Computed values

hexagonal lanthanum sesquioxide [P-3m1], [0001], [11-20] shear strain component = +2.4% by DD-PBE0 => calculated direct band gap 5.837 eV [lab value: La2O3 (C-form, Ia-3): optical gap 5.6 eV (film, onset of strong absorption, UV absorption edge)]
Ti2Sn [P63/mmc] by optB88-vdW (remark: doubtful) => density of states N(E) averaged over approximately EF ± 0.2 eV 0.599 states/eV per atom